First-principles data

HSE06 predicts that K<sub>2</sub>CdBr<sub>2</sub>Cl<sub>2</sub> [C2/m] (biaxial ε<sub>∥</sub> = -0.75%, (001) plane) has a lowest zone-center optical phonon frequency (negative if imaginary) of 47.39 cm-1.